Simulation summary

CH3CH2CCHCHCHCH adsorbed on Co/Si-terminated CoSi2(110) by rev-vdW-DF2 → shortest C-Si distance (adsorbate C, surface Si) 1.86 Å, shortest C-Co distance (adsorbate C, surface Co) 2.07 Å, r_max(C–C), adsorbate-internal bonds 1.53 Å
C2H4* on Si-terminated NiSi2(111) precovered with 15.6 Si*/nm², periodic surface cell of 1.15 square nanometres by rev-vdW-DF2 (remark: the surface itself rearranges; the layer rearranges into a lower form than its reference) → shortest C-Si distance (adsorbate C, surface Si) 1.93 Å, internal C-H bond length of the adsorbate 1.10 Å, C–C bond length in the adsorbate 1.56 Å
CH2CHCH2* on Si-terminated IrSi(011) (b < a < c) at a preadsorbed Si coverage of 15.3 nm⁻², periodic surface cell of 1.57 square nanometres by rev-vdW-DF2 (remark: the surface itself rearranges; an adsorbed state may be short-lived; the layer is metastable) → shortest C-Si distance (adsorbate C, surface Si) 1.94 Å, internal C-H bond length of the adsorbate 1.10 Å, C–C bond length in the adsorbate 1.57 Å